We ran r²SCAN on W substituting for Ag (5-fold site) in Ag6GeSO8 (space group I41/amd) (1 in 12) and found that its c lattice constant is 18.90 Å, its average distance from the dopant site to its 2 nearest neighbors is 1.874 Å and its per-atom volume change ΔV/V0 is 0.628 %. We ran GGA-PBEsol on ZrCuGa(010) surface (space group Pnma) (slab thickness = 6.2 Å) and found that its γ_surf is 2.00 J/m^2.